Computed values

At the PET-OMat-S (machine-learned potential) level, Pd2CdCu3 [P4/mmm] shows a lowest optical phonon frequency at Γ (imaginary shown as negative) of 92.59 cm-1.